r²SCAN gives CaZr2TeO8 (Cmmm, No. 65) a G of 86.1 GPa, an E of 223 GPa, a transverse contraction ratio of 0.30, a ρ of 5.16 g cm⁻³, an inverse volume compressibility of 180 GPa and an A_U of 1.5.

r²SCAN predicts that YMg4Cu (Cmmm, No. 65) has an EFG tensor eigenvalue V_zz for Cu of 1.73 ×10²¹ V/m², a Cu quadrupolar asymmetry parameter η_Q of 0.56, a Cu quadrupolar coupling constant C_Q (absolute value) of 9.19 MHz and a highest ν_NQR(Cu) of 4.83 MHz.

r²SCAN gives VRhSi (Pnma, No. 62) a 3d-projected local density of states at the Fermi level per eV per vanadium atom of 1.39, a 4d-projected local density of states at the Fermi level per eV per rhodium atom of 0.43 and a 3p-projected local density of states at the Fermi level per eV per silicon atom of 0.20.

r²SCAN predicts that Y3Ag3Ga8 (Immm, No. 71) has an average volume per atom of 19 Å³/atom.

r²SCAN gives Pd2AsO4 (P-1) a stiffness coefficient c44 of 35.9 GPa, a stiffness coefficient c55 of 46.7 GPa, a stiffness coefficient c66 of 28.8 GPa, a stiffness coefficient c14 of 9.7 GPa, a stiffness coefficient c15 of -6.3 GPa and a stiffness coefficient c16 of 0.4 GPa.

r²SCAN gives Y3Mn2Sn7 (Cmmm, No. 65) an average volume per atom of 25 Å³/atom.

r²SCAN gives Hf2PdAl3 (P63/mmc, No. 194) a stiffness coefficient c11 of 256 GPa, a stiffness coefficient c12 of 76.1 GPa, a stiffness coefficient c13 of 80.9 GPa, a stiffness coefficient c33 of 274 GPa and a stiffness coefficient c44 of 89.3 GPa.

r²SCAN gives Ba2Pt6ZnSi (R-3m) a real dielectric function ε_1(633 nm) of 3.8 and a dielectric loss factor ε″ at 633 nm wavelength of 21.

r2SCAN+U+rVV10 shifted to the HSE06 gap predicts that RbMnI2Cl (P4/mmm) has an E_onset (direct absorption, α = 1/μm) of 3.79 eV, a calculated absorption onset relative to the band gap of 0.48 eV, an E_onset (direct absorption, α = 10/μm) of 4.32 eV, an absorption coefficient at 589 nm from direct transitions of 0.00 per μm and an ideal PCE at 0.5 μm absorber thickness (direct transitions only) of 0.3 %.

r²SCAN predicts that Y5NiZn4 (P4/mmm, No. 123) has a reflectivity at 450 nm of 45 %, a reflectivity at 550 nm of 46 %, a reflectivity at 633 nm of 47 % and a reflectivity at 650 nm of 47 %.

r2SCAN+U shifted to the HSE06 gap predicts that Fr2TlFeO4 (I-4, No. 82) has a refractive index n (λ → ∞) of 2.04, a high-frequency dielectric constant ε_∞ of 4.15, a refractive index at 589 nm of 2.18, a Δn(λ → ∞) of 0.068, a birefringence value (Δn) at λ = 589 nm of 0.073 and an E_onset (direct absorption, α = 1/μm) of 2.71 eV.

r²SCAN gives BaFe8As4 (I4/m, No. 87) a G of 40.8 GPa, an E of 106 GPa, a transverse contraction ratio of 0.30, a ρ of 6.91 g cm⁻³, an inverse volume compressibility of 89.0 GPa and an A_U of 0.92.

r²SCAN gives ordered Sr0.5Ca0.5Si (Pmc21, No. 26) an ε_2 at 3 eV excluding the intraband (Drude) term of 14 and an ε_2 at 5 eV excluding the intraband (Drude) term of 6.8.

r²SCAN gives TiAgIn2 (P4/mmm, No. 123) a bulk modulus B of 88 GPa.

r²SCAN predicts that NbMnB4 (P6/mmm, No. 191) has a Nb magnetic moment of -0.06 Bohr magnetons and a Mn magnetic moment of 2.86 Bohr magnetons.

r²SCAN predicts that CaPdUSe3 (P21/m, No. 11) has a mean atoms-in-molecules (AIM) basin volume for Ca of 14.2 Å3, a mean atoms-in-molecules (AIM) basin volume for Pd of 19.3 Å3, a mean atoms-in-molecules (AIM) basin volume for U of 20.8 Å3 and a mean atoms-in-molecules (AIM) basin volume for Se of 31.1 Å3.

r2SCAN shifted to the HSE06 gap predicts that CsNaMoO4·2H2O (P212121, No. 19) has a refractive index n (λ → ∞) of 1.66, a high-frequency dielectric constant ε_∞ of 2.76, a refractive index at 589 nm of 1.69, a Δn(λ → ∞) of 0.021, a birefringence value (Δn) at λ = 589 nm of 0.022 and an Abbe number (ν_d) of 38.

r²SCAN predicts that Ca8CuSn2 (C2/m, No. 12) has an average volume per atom of 32 Å³/atom.

r²SCAN gives AgGa4Al5 (C2/m) an abs. cross section per particle volume (small sphere in water, 400–700 nm) of 2.8 μm²/μm³ and an abs. cross section per particle volume (small sphere in water, 700–1350 nm) of 0.72 μm²/μm³.

r²SCAN gives ordered Hf0.5Ti0.5P (P-6m2, No. 187) an abs. cross section per particle volume (small sphere in water, 400–700 nm) of 16 μm²/μm³ and an abs. cross section per particle volume (small sphere in water, 700–1350 nm) of 5.3 μm²/μm³.

r²SCAN gives WNi6Sb (Pmm2, No. 25) an average volume per atom of 12 Å³/atom.

r2SCAN+U shifted to the HSE06 gap gives potassium pentafluoromanganate(III) (C2/c, No. 15) an E_onset (direct absorption, α = 1/μm) of 6.24 eV, a calculated absorption onset relative to the band gap of 2.20 eV, an E_onset (direct absorption, α = 10/μm) of 6.91 eV, an absorption coefficient at 589 nm from direct transitions of 0.00 per μm and an ideal PCE at 0.5 μm absorber thickness (direct transitions only) of 0.0 %.

r2SCAN+rVV10 predicts that C3H5N3S (P21/c, No. 14) has an electron effective mass m_e* along the b direction of 3.9 m₀, an electron effective mass at 5° from the a axis of 4.6 m₀ and an electron effective mass at 5° from the normal to the ab plane of 6.6 m₀.

r²SCAN predicts that hexagonal Li3Sb (P63/mmc) has a pressure coefficient of the band gap dE_g/dP of -54.4 meV/GPa, a calculated change in band gap per unit volumetric strain of 1.60 eV and an inverse volume compressibility of 29.5 GPa.